DFT results

| crystal | symmetry | case | method | remark | result | measured |
|---|---|---|---|---|---|---|
| Sr2ZrSnO6 | C2/m | - | PBEsol | without LO-TO splitting | highest Γ-point phonon frequency 767 cm-1 | - |
| RbBeSb | P-6m2 | - | PBEsol | - | cell volume per atom 28.8 Å^3/atom | - |
| CdPbF6 | R-3 | in the unit cell of MgPbF6 | r2SCAN | - | average nearest-neighbor distance ⟨d_NN⟩ 2.080 Å; average Cd-site bond length (6 nearest neighbors) 2.195 Å | - |
| MgBiSbF12 | P1 | - | r2SCAN+D3(BJ) | - | ω_max(Γ) of the simulation cell 693.4 cm-1; mixing energy relative to MgBi2F12 and MgSb2F12 in the P-1 structure 0.449 meV per atom | - |
| MnRh2Ga | Fm-3m | uniaxial strain ∥ [001]: +1.5% | HSE06 | - | cell volume per atom 13.9 Å^3/atom | - |
| Ag3TiF7 | R3m | uniaxial strain ∥ [11-20]: -1% | HSE12s | - | computed E_g 3.82 eV | - |
| Zn2SeTe | R3m | biaxially strained by +2% in the (0001) plane | r2SCAN0 | - | computed direct gap E_g,dir 2.455 eV | unstrained ZnSe0.5Te0.5 (alloy, F-43m): band gap = 2.3 eV |
| Ti2WC2 | R3m | - | optB88-vdW | - | density of states N(E) averaged over approximately E_F ± 0.2 eV 0.274 states/eV per atom | - |